{"formula": "an isolated pair of neutral F and Kr atoms", "case": "lowest electronic state found, spin-unrestricted", "xc": "scalar-relativistic r2SCAN", "expectation value of the S² operator with the atoms 0.15 Å apart": 3.75, "expectation value of the S² operator with the atoms 0.2 Å apart": 3.75, "expectation value of the S² operator with the atoms 0.25 Å apart": 0.75, "expectation value of the S² operator with the atoms 0.3 Å apart": 0.75, "expectation value of the S² operator with the atoms 0.35 Å apart": 0.76, "expectation value of the S² operator with the atoms 0.4 Å apart": 0.76}
{"formula": "Be + Se system (two neutral atoms in free space)", "case": "lowest-energy spin-unrestricted solution found", "xc": "scalar-relativistic r2SCAN", "expectation value of the S² operator with the atoms 1.4 Å apart": 0.00, "expectation value of the S² operator with the atoms 1.5 Å apart": 0.00, "expectation value of the S² operator with the atoms 1.6 Å apart": 0.00}
{"formula": "an isolated pair of neutral H and Sr atoms", "case": "lowest electronic state found, spin-unrestricted", "xc": "scalar-relativistic r2SCAN", "expectation value of the S² operator with the atoms 0.6 Å apart": 0.76, "expectation value of the S² operator with the atoms 0.7 Å apart": 0.76, "expectation value of the S² operator with the atoms 0.8 Å apart": 0.76, "expectation value of the S² operator with the atoms 0.9 Å apart": 0.76, "expectation value of the S² operator with the atoms 1 Å apart": 0.75, "expectation value of the S² operator with the atoms 1.1 Å apart": 0.75}
{"formula": "S + Se system (two neutral atoms in free space)", "case": "lowest-energy spin-unrestricted solution found", "xc": "scalar-relativistic r2SCAN", "expectation value of the S² operator with the atoms 1.8 Å apart": 2.01, "expectation value of the S² operator with the atoms 2 Å apart": 2.01}